Crystal, System, Theory, Remark, Result
interstitial copper near the interface between amorphous Al2O3 and the underlying amorphous InGaZn4O7, "on the a-Al2O3 side, 1.8 Å from interface 1, bonds to O: 4 at charge +3, 4 at charge +1", HISS, one site in one model; the glass itself may hold the carrier; not converged with the cell's size; the same calculation in HSE06 missed its lab check, transition level above valence band of amorphous InGaZn4O7 (+3/+2) 0.49 eV
SiBr3N(CH3)2 adsorbed on silicon-terminated ZrSi2(021) (lattice axes c < a < b), -, rev-vdW-DF2, -, zero-point energy change on adsorption 0.02 eV; net Bader charge on the adsorbate -0.03 e; work function change on adsorption (one adsorbate per 0.92 nm²) -0.52 eV; highest harmonic wavenumber of the adsorbate 3030 cm-1
interstitial O near the interface of HfO2/SiO2 on Si(001), "0.1 Å into the amorphous SiO2 from interface 2, the first interface of SiO2 with HfO2, bonded to 1 Hf + 1 O + 1 Si at charge 0, bonded to 1 Hf + 1 Si at charge -2", HSE06 hybrid DFT, one site in one model; one charge is only metastable; the defect moves or rebonds away from this site; its depth differs with its charge; this method missed its lab check; includes rebonding, mass-weighted displacement ΔQ between the charge states (0/-2) 23.8 amu^½ Å
amorphous Ga-Zn oxide (Ga:Zn = 2:1), "O atom (bonded to 3 Ga; to 2 Ga and 1 Zn without the defect; 3.03 Å from the defect) at an O vacancy (charge +2; the missing O was bonded to 2 Ga and 1 Zn; nearest metals Ga at 1.9 Å, Ga at 2.2 Å, Zn at 2.5 Å, Ga at 3.4 Å and Ga at 3.5 Å)", r2SCAN meta-GGA, such values missed their lab check; a learned potential made the glass, quadrupole coupling C_Q of ¹⁷O 5.03 MHz; field-gradient asymmetry η 0.26
β-gallium(III) oxide, "Ti-H pair (Ti_Ga–H_i), Ga site surrounded by 6 O atoms averaging 2.00 Å away, m_tot(q = +2) = 0 μB, m_tot(q = +1) = 1 μB, q = +1 not in its ground-state configuration", HISS, the pair isn't bound at some charges, mass-weighted displacement ΔQ between the charge states (+2/+1) 1.58 amu^½ Å; largest displacement of an atom between the charge states (+2/+1) 0.13 Å
(21-31) twin in hcp Ru doped with Zn at the boundary, "solute at the Ru site with the most free volume, 1 atom per 0.93 nm²", r2SCAN meta-GGA, this method missed its lab check, segregation energy from a substitutional site in bulk Ru (negative if bound) -0.53 eV
an extra Ir atom in organosilicate glass (SiCOH) with CH2 as a quarter of its bridges, mean over cells' lowest sites, PBEsol on r2SCAN geometries, not checked against measurements; the glass is a bond-switching model, transition level above valence band (+1/0) 2.08 eV; transition level above valence band (0/-1) 2.78 eV
"β-Si3N4(0001) with 6.0 OH and 6.0 NH per nm², after adsorbing 2.7 HF per nm²", 1.50 nm² cell, HSE06//r2SCAN+rVV10, "a rebuilt layer, which a real surface needn't reach; the starting surface has a lower form", shift of the vacuum level from the unmodified surface (against the potential deep in the slab) -1.16 eV